First-principles data

Formula & Case & Functional & Remark & Result \\
\hline
amorphous In-Zn mixed oxide with a molar In-to-Zn ratio of 1:3 & Zn atom (bonded to 3 O; to 4 O without the defect; 2.25 Å from the defect) at an O vacancy holding one H (charge -1; as H on metal; the missing O was bonded to 3 In and 1 Zn; nearest metals In at 1.7 Å, Zn at 2.0 Å, Zn at 2.2 Å, Zn at 2.7 Å and Zn at 3.0 Å) & HSE06 on r²SCAN geometries & such values missed their lab check; a learned potential made the glass; it may ionize in a larger cell; metals trap two of the electrons, and in HSE06 such forms are almost never as stable as charge +1 & zinc-67 quadrupolar coupling C_Q 47.1 MHz \\
amorphous InGaZnO4 of low density (5.24 g/cm³) & Zn atom (bonded to 4 O at 1.89 to 2.01 Å), defect-free, quenched sample 8 & LAK on r²SCAN geometries & such values missed their lab check; a learned potential made the glass & zinc-67 quadrupolar coupling C_Q 22.8 MHz \\
amorphous In-Ga-Zn oxide (In:Ga:Zn = 3:1:2) & Zn atom (bonded to 4 O; 3.08 Å from the defect) at an O vacancy holding two H (charge +2; as one H on metal and a hydroxyl; the missing O was bonded to 1 In, 1 Ga and 2 Zn; nearest metals Zn at 1.7 Å, Ga at 2.0 Å, Zn at 2.1 Å, In at 3.0 Å and Ga at 3.4 Å) & DFT (r2SCAN) & such values missed their lab check; a learned potential made the glass; includes a lasting rearrangement of the glass & zinc-67 quadrupolar coupling C_Q 24.9 MHz; EFG asymmetry parameter η 0.52 \\
amorphous mixed oxide of indium, gallium and zinc in the atomic proportions 5:1:3 & Zn atom (bonded to 4 O; to 5 O without the defect; 2.51 Å from the defect) at an O vacancy (charge 0; the missing O was bonded to 2 In, 1 Ga and 1 Zn; nearest metals Ga at 1.8 Å, In at 2.1 Å, In at 2.1 Å, Zn at 2.5 Å and Ga at 3.5 Å) & DFT (r2SCAN) & such values missed their lab check; a learned potential made the glass & zinc-67 quadrupolar coupling C_Q 39.6 MHz; EFG asymmetry parameter η 0.26 \\
amorphous Ga-Zn mixed oxide with a molar Ga-to-Zn ratio of 1:5 & Zn atom (with a share of the trapped electrons; neighbours O at 1.94, 1.95 and 1.99 Å; nearest metal Zn at 2.58 Å; 2.07 Å from the defect) at an O vacancy (charge 0; the missing O was bonded to 4 Zn; nearest metals Zn at 1.5 Å, Zn at 1.7 Å, Zn at 2.0 Å, Zn at 2.1 Å and Zn at 2.8 Å) & HSE06 on r²SCAN geometries & such values missed their lab check; a learned potential made the glass & zinc-67 quadrupolar coupling C_Q 21.4 MHz; EFG asymmetry parameter η 0.45 \\
amorphous In-Zn mixed oxide with a molar In-to-Zn ratio of 1:2 & Zn atom (bonded to 4 O; 2.82 Å from the defect) at interstitial H (charge -1; as a hydroxyl; nearest metals In at 2.6 Å, Zn at 2.7 Å, In at 2.8 Å, Zn at 2.8 Å and Zn at 2.9 Å) & DFT (r2SCAN) & such values missed their lab check; a learned potential made the glass; metals trap two of the electrons, and in HSE06 such forms are almost never as stable as charge +1; includes a lasting rearrangement of the glass & zinc-67 quadrupolar coupling C_Q 14.4 MHz; EFG asymmetry parameter η 0.23 \\
amorphous In-Ga-Zn oxide (In:Ga:Zn = 3:2:1) & Zn atom (bonded to 4 O at 1.92 to 2.16 Å), defect-free, quenched sample 1 & r²SCAN with semicore states & such values missed their lab check; a learned potential made the glass & zinc-67 quadrupolar coupling C_Q 34.0 MHz \\
amorphous mixed oxide of indium, gallium and zinc in the atomic proportions 1:1:2 & Zn atom (bonded to 4 O; 3.85 Å from the defect) at interstitial H (charge -1; as H on metal; nearest metals Zn at 1.7 Å, Zn at 1.7 Å, Ga at 2.5 Å, Zn at 3.0 Å and Ga at 3.2 Å) & LAK on r²SCAN geometries & such values missed their lab check; a learned potential made the glass; usually not the lowest form at this charge & zinc-67 quadrupolar coupling C_Q -19.8 MHz \\
amorphous In-Zn mixed oxide with a molar In-to-Zn ratio of 1:5 & Zn atom (bonded to 5 O; 2.42 Å from the defect) at interstitial H (charge +1; as a hydroxyl; nearest metals Zn at 2.4 Å, Zn at 2.4 Å, Zn at 2.6 Å, Zn at 2.7 Å and Zn at 2.7 Å) & DFT (r2SCAN) & such values missed their lab check; a learned potential made the glass & zinc-67 quadrupolar coupling C_Q -12.4 MHz; EFG asymmetry parameter η 0.56 \\
amorphous Ga-Zn mixed oxide with a molar Ga-to-Zn ratio of 1:1 & Zn atom (bonded to 4 O; 3.16 Å from the defect) at interstitial H (charge -1; as a hydroxyl; nearest metals Ga at 2.4 Å, Zn at 2.4 Å, Zn at 2.7 Å, Zn at 3.1 Å and Zn at 3.2 Å) & HSE06 on r²SCAN geometries & such values missed their lab check; a learned potential made the glass; metals trap two of the electrons, and in HSE06 such forms are almost never as stable as charge +1; includes a lasting rearrangement of the glass & zinc-67 quadrupolar coupling C_Q 12.9 MHz \\
amorphous mixed oxide of indium, gallium and zinc in the atomic proportions 2:1:1 & Zn atom (bonded to 4 O; 3.98 Å from the defect) at an O vacancy holding one H (charge +1; as H on metal; the missing O was bonded to 4 In; nearest metals In at 2.0 Å, In at 2.3 Å, In at 2.5 Å, In at 2.7 Å and In at 3.6 Å) & LAK on r²SCAN geometries & such values missed their lab check; a learned potential made the glass & zinc-67 quadrupolar coupling C_Q 18.6 MHz \\
amorphous mixed oxide of indium, gallium and zinc in the atomic proportions 1:3:6 & Zn atom (bonded to 5 O at 1.98 to 2.47 Å), sample 4, generated by quenching, no defect introduced & LAK on r²SCAN geometries & such values missed their lab check; a learned potential made the glass & zinc-67 quadrupolar coupling C_Q -13.7 MHz \\
amorphous mixed oxide of indium, gallium and zinc in the atomic proportions 2:1:2 & Zn atom (bonded to 4 O at 1.87 to 2.16 Å), sample 4, generated by quenching, no defect introduced & r²SCAN with semicore states & such values missed their lab check; a learned potential made the glass; the sign means little, as η is near 1 & zinc-67 quadrupolar coupling C_Q -27.5 MHz \\
amorphous In-Zn mixed oxide with a molar In-to-Zn ratio of 1:1 & Zn atom (bonded to 4 O; 3.53 Å from the defect) at an O vacancy (charge +2; the missing O was bonded to 1 In and 3 Zn; nearest metals Zn at 2.0 Å, Zn at 2.2 Å, Zn at 2.5 Å, In at 2.6 Å and Zn at 3.4 Å) & DFT (r2SCAN) & such values missed their lab check; a learned potential made the glass & zinc-67 quadrupolar coupling C_Q 17.7 MHz; EFG asymmetry parameter η 0.64 \\
amorphous mixed oxide of indium, gallium and zinc in the atomic proportions 1:3:2 & Zn atom (bonded to 4 O; 3.71 Å from the defect) at interstitial H (charge -1; as a hydroxyl; nearest metals Ga at 2.4 Å, Ga at 2.5 Å, Zn at 2.6 Å, Zn at 2.7 Å and In at 2.8 Å) & HSE06 on r²SCAN geometries & such values missed their lab check; a learned potential made the glass; metals trap two of the electrons, and in HSE06 such forms are almost never as stable as charge +1 & zinc-67 quadrupolar coupling C_Q -16.7 MHz \\
amorphous In-Ga-Zn oxide (In:Ga:Zn = 5:1:6) & Zn atom (bonded to 4 O at 1.92 to 2.01 Å), defect-free, quenched sample 3 & HSE06 on r²SCAN geometries & such values missed their lab check; a learned potential made the glass & zinc-67 quadrupolar coupling C_Q 17.1 MHz \\
amorphous mixed oxide of indium, gallium and zinc in the atomic proportions 2:2:1 & Zn atom (bonded to 4 O; 3.35 Å from the defect) at interstitial H (charge +1; as a hydroxyl; nearest metals Ga at 2.2 Å, Ga at 2.5 Å, Ga at 2.7 Å, In at 2.8 Å and Ga at 3.3 Å) & DFT (r2SCAN) & such values missed their lab check; a learned potential made the glass & zinc-67 quadrupolar coupling C_Q -24.8 MHz; EFG asymmetry parameter η 0.60 \\
amorphous mixed oxide of indium, gallium and zinc in the atomic proportions 1:1:4 & Zn atom (bonded to 5 O; to 4 O without the defect; 3.02 Å from the defect) at an O vacancy (charge 0; the missing O was bonded to 4 Zn; nearest metals Zn at 1.7 Å, Zn at 1.9 Å, Zn at 1.9 Å, Zn at 3.0 Å and In at 3.4 Å) & HSE06 on r²SCAN geometries & such values missed their lab check; a learned potential made the glass & zinc-67 quadrupolar coupling C_Q 38.9 MHz \\
amorphous mixed oxide of indium, gallium and zinc in the atomic proportions 2:3:1 & Zn atom (bonded to 5 O at 1.92 to 2.35 Å), sample 1, generated by quenching, no defect introduced & DFT (r2SCAN) & such values missed their lab check; a learned potential made the glass & zinc-67 quadrupolar coupling C_Q 24.9 MHz; EFG asymmetry parameter η 0.88 \\
amorphous mixed oxide of indium, gallium and zinc in the atomic proportions 4:2:3 & Zn atom (bonded to 5 O; 3.22 Å from the defect) at interstitial H (charge +1; as a hydroxyl; nearest metals Ga at 2.3 Å, Zn at 2.4 Å, Ga at 2.8 Å, In at 3.1 Å and Zn at 3.2 Å) & HSE06 on r²SCAN geometries & such values missed their lab check; a learned potential made the glass & zinc-67 quadrupolar coupling C_Q -17.8 MHz \\
amorphous Ga-Zn oxide (Ga:Zn = 1:2) & Zn atom (bonded to 4 O; 2.33 Å from the defect) at interstitial H (charge +1; as a hydroxyl; nearest metals Zn at 2.3 Å, Ga at 2.4 Å, Ga at 2.8 Å, Zn at 3.0 Å and Zn at 3.1 Å) & LAK on r²SCAN geometries & such values missed their lab check; a learned potential made the glass; includes a lasting rearrangement of the glass & zinc-67 quadrupolar coupling C_Q 22.9 MHz \\